Computed values

| formula | symmetry | functional | ΔH_f [eV/atom] |
|---|---|---|---|
| monoclinic ZnGa3Sn | P2_1/m | DFT (r2SCAN) | 0.10 |
| tetragonal Ta2Rh2InSb | I-42d | DFT (r2SCAN) | -0.47 |
| tetragonal VZn2Ga | P4/mmm | DFT (r2SCAN) | -0.18 |
| Ca2Ag4Zn3Ga | P-4m2 | DFT (r2SCAN) | -0.21 |
| tetragonal MnNi9In2 | P4/mmm | DFT (r2SCAN) | -0.09 |
| rhombohedral Li2SrCu2As2 | R-3m | DFT (r2SCAN) | -0.76 |
| tetragonal BaMgZnIn2 | I-4m2 | DFT (r2SCAN) | -0.38 |
| monoclinic Rb2V3Cl8 | C2/m | r²SCAN+U+rVV10 | -1.80 |
| rhombohedral BiNiIn2O6 | R3 | r²SCAN+U | -1.49 |
| monoclinic Li4PuO4 | C2/m | r²SCAN+U | -2.45 |
| hexagonal NaEuGa4 | P-6m2 | DFT (r2SCAN) | -0.43 |
| tetragonal Zr2Pt9Al | P4/mmm | DFT (r2SCAN) | -0.99 |